{"compound": "gaseous SiH3F", "system": "name: fluorosilane", "method": "ωB97M-V//ωB97X-D3(BJ)", "H 1s share of the orbital emptied by vertical ionization [%]": 56, "Si 3p share of the orbital emptied by vertical ionization [%]": 23, "F 2p share of the orbital emptied by vertical ionization [%]": 17, "root-mean-square radius of the orbital emptied by vertical ionization [Å]": 1.6}
{"compound": "gaseous BH3(OH2)", "system": "name: aquatrihydridoboron", "method": "ωB97M-V//ωB97X-D3(BJ)", "H 1s share of the orbital emptied by vertical ionization [%]": 53, "B 2p share of the orbital emptied by vertical ionization [%]": 34, "O 2p share of the orbital emptied by vertical ionization [%]": 7, "share of the orbital emptied by vertical ionization that lies outside the free atoms' occupied shells [%]": 6, "root-mean-square radius of the orbital emptied by vertical ionization [Å]": 1.4}
{"compound": "gaseous PbH4", "system": "name: lead tetrahydride", "method": "ωB97M-V//ωB97X-D3(BJ)", "H 1s share of the orbital emptied by vertical ionization [%]": 59, "Pb 6p share of the orbital emptied by vertical ionization [%]": 37, "root-mean-square radius of the orbital emptied by vertical ionization [Å]": 1.7}
{"compound": "gaseous InH3(AsH3)", "system": "name: (arsine)trihydridoindium", "method": "ωB97M-V//ωB97X-D3(BJ)", "H 1s share of the orbital emptied by vertical ionization [%]": 67, "In 5p share of the orbital emptied by vertical ionization [%]": 28, "root-mean-square radius of the orbital emptied by vertical ionization [Å]": 1.8}